When cubic Al4 Sc3 Y1 [Im-3m, no. 229] is calculated with LDA, the calculated energy band gap is 0.00 eV.
We ran WC on a (11-20) slab of trigonal Au1 Bi1 In1 [P3m1, no. 156] (t_film = 4.7 Å) and found that its calculated energy band gap is 0.00 eV.